DFT results

Within Boltzmann equation in r²SCAN+rVV10, rhombohedral Cu1 Se1 Y2 (space group R3̄m) (temperature: 300) is found to have a mean width of the phonons, as a share of their frequency, at 300 K by the Boltzmann equation in r2SCAN of 1.96 % and a share of the lattice thermal conductivity that is tunnelling between modes at 300 K by the Boltzmann equation in r2SCAN of 3.72 %. Within Boltzmann equation in r²SCAN, rutile-type MnF₂ (temperature: 300) is found to have a mean width of the phonons, as a share of their frequency, at 300 K by the Boltzmann equation in r2SCAN of 3.58 % and a share of the lattice thermal conductivity that is tunnelling between modes at 300 K by the Boltzmann equation in r2SCAN of 5.46 %. Within Boltzmann equation in r²SCAN, tetragonal Ag2 As1 Cu1 Se4 (space group I4̄) is found to have a mean width of the phonons, as a share of their frequency, at 300 K by the Boltzmann equation in r2SCAN of 11.06 %. rhombohedral Pb3 S4 Sr1 (space group R3̄m) was studied in Boltzmann equation in r²SCAN, where its mean width of the phonons, as a share of their frequency, at 300 K by the Boltzmann equation in r2SCAN equals 8.14 %. Within Boltzmann equation in r²SCAN, rhombohedral As2 Li8 Te1 (space group R3̄m) (temperature: 300) is found to have a mean width of the phonons, as a share of their frequency, at 300 K by the Boltzmann equation in r2SCAN of 8.05 %. monoclinic Ca1 O8 Se3 (space group C2/c) was studied in Boltzmann equation in r²SCAN+rVV10, where its mean width of the phonons, as a share of their frequency, at 300 K by the Boltzmann equation in r2SCAN equals 2.28 %. Within Boltzmann equation in r²SCAN, trigonal Ca1 Ge1 N1 (space group P3̄m1) (temperature: 300, grain: 20) is found to have a mean width of the phonons, as a share of their frequency, at 300 K by the Boltzmann equation in r2SCAN of 0.82 % and a share of the lattice thermal conductivity that is tunnelling between modes at 300 K by the Boltzmann equation in r2SCAN of 0.78 %. Within Boltzmann equation in r²SCAN, monoclinic Ca5 O6 Zn1 (space group C2/m) is found to have a mean width of the phonons, as a share of their frequency, at 300 K by the Boltzmann equation in r2SCAN of 22.24 %. cubic Au3 Lu3 Sb4 (space group I4̄3d) was studied in Boltzmann equation in r²SCAN, where its mean width of the phonons, as a share of their frequency, at 300 K by the Boltzmann equation in r2SCAN equals 1.93 %. Within Boltzmann equation in r²SCAN, hexagonal In1 O1 Sc2 (space group P6₃/mmc) (temperature: 300) is found to have a mean width of the phonons, as a share of their frequency, at 300 K by the Boltzmann equation in r2SCAN of 0.73 % and a share of the lattice thermal conductivity that is tunnelling between modes at 300 K by the Boltzmann equation in r2SCAN of 0.60 %. rhombohedral Hg4 S1 Se3 (space group R3m) was studied in Boltzmann equation in r²SCAN, where its mean width of the phonons, as a share of their frequency, at 300 K by the Boltzmann equation in r2SCAN equals 14.90 %. hexagonal Al4 C3 O1 Ti8 (space group P6₃/mmc) (temperature: 300, grain: 20) was studied in Boltzmann equation in r²SCAN, where its mean width of the phonons, as a share of their frequency, at 300 K by the Boltzmann equation in r2SCAN equals 0.44 %.